[rev-vdW-DF2] HCOOH* dissociation to CHOH* + O* on CH2CHCHCH2/Ru(0001) with 2.0 CH2CHCHCH2 species/nm², slab area 1.02 × 10⁻¹⁴ cm² per cell (remark: this method missed its lab check on clean surfaces' barriers; any barrier to entering the layer is left out): E_TS relative to the gas-phase reactant = -0.07 eV
[r2SCAN+rVV10//rev-vdW-DF2] Mo(CH2CHCHCH2)3* dissociation to Mo(CH2CHCHCH2)2(CH2CHCCH2)* + H* on O/Mo(110) with 11.4 O atoms/nm², slab area 1.75 × 10⁻¹⁴ cm² per cell (remark: the same calculation in rev-vdW-DF2 missed its lab check on clean surfaces' barriers; the layer has a lower arrangement that the search missed; the barrier may be far too high, as the path may not begin at the reactant's lowest pose; the layer rearranges into a higher form than its reference, and a lower one may exist; any barrier to entering the layer is left out): E_TS relative to the gas-phase reactant = -1.03 eV